With PBEsol+DMFT, we obtain for AgRhF4 in C2/c a max. long-lived d moment (PM state) of 0.043 μ_B and a maximum instantaneous local moment of a d shell of 0.810 μ_B.
With PBEsol+DMFT, we obtain for the (001) oP10-CrB4 surface (7.1 Å film) a max. long-lived d moment (PM state) of 0.957 μ_B and a maximum instantaneous local moment of a d shell of 2.062 μ_B.
Calculations on substitutional zinc on the aluminum site (site 1 of 4) in Al7 Co3 Cu4 in P4/mmm (14.3% Zn) with PBEsol+DMFT yield a max. long-lived d moment (PM state) of 0.277 μ_B and a maximum instantaneous local moment of a d shell of 1.327 μ_B.
With PBEsol+DMFT, we obtain for La2FeO4 in I4/mmm a max. long-lived d moment (PM state) of 3.583 μ_B and a maximum instantaneous local moment of a d shell of 3.652 μ_B.
With PBEsol+DMFT, we obtain for Cu5 O8 Zn1 in F-43m a max. long-lived d moment (PM state) of 1.643 μ_B and a maximum instantaneous local moment of a d shell of 1.721 μ_B.
With PBEsol+DMFT, we obtain for Mg5 Ni1 P1 Rh5 in C2/m (middle pair) a max. long-lived d moment (PM state) of 0.076 μ_B and a maximum instantaneous local moment of a d shell of 1.068 μ_B.
Calculations on substitutional magnesium on the nickel site (4-fold site) in Cu1 Ni5 Te8 in I-4m2 (1 in 10) with PBEsol+DMFT yield a max. long-lived d moment (PM state) of 0.132 μ_B and a maximum instantaneous local moment of a d shell of 1.023 μ_B.
Calculations on the (100) C2 Ca1 Ru2 surface in I4/mmm (3.8 Å film) with PBEsol+DMFT yield a max. long-lived d moment (PM state) of 0.070 μ_B, a maximum instantaneous local moment of a d shell of 1.470 μ_B and a quasiparticle mass renormalization of 1.083.
Calculations on a slab cut parallel to the (010) plane of Fe1 P1 Re1 (about 8 Å thick, with Ru for the outermost Fe) with PBEsol+DMFT yield a max. long-lived d moment (PM state) of 0.238 μ_B, a maximum instantaneous local moment of a d shell of 1.664 μ_B and a quasiparticle mass renormalization of 1.146.
With PBEsol+DMFT, we obtain for Ca3Pd9B2Ge in P-3m1 a max. long-lived d moment (PM state) of 0.006 μ_B and a maximum instantaneous local moment of a d shell of 0.662 μ_B.
With PBEsol+DMFT, we obtain for Co1 Ni4 Pd4 in I4/mmm a max. long-lived d moment (PM state) of 1.873 μ_B and a maximum instantaneous local moment of a d shell of 1.988 μ_B.
Calculations on B substituting for C (next to 1 Nb and 5 Ti) in Ti3Nb2C4 in C2/m (1 in 12) with PBEsol+DMFT yield a max. long-lived d moment (PM state) of 0.074 μ_B and a maximum instantaneous local moment of a d shell of 1.675 μ_B.
Calculations on BaNiO3 in P63mc with PBEsol+DMFT yield a max. long-lived d moment (PM state) of 0.025 μ_B and a maximum instantaneous local moment of a d shell of 1.181 μ_B.
With PBEsol+DMFT, we obtain for Ca1 In1 Rh2 in R-3m a max. long-lived d moment (PM state) of 0.128 μ_B, a maximum instantaneous local moment of a d shell of 1.127 μ_B and a quasiparticle mass renormalization of 1.209.
With PBEsol+DMFT, we obtain for O1 Si3 Ti5 in P63/mcm a max. long-lived d moment (PM state) of 0.129 μ_B and a maximum instantaneous local moment of a d shell of 1.643 μ_B.
Calculations on Br6 Cs2 Mn1 in Fm-3m with PBEsol+DMFT yield a max. long-lived d moment (PM state) of 3.440 μ_B and a maximum instantaneous local moment of a d shell of 3.641 μ_B.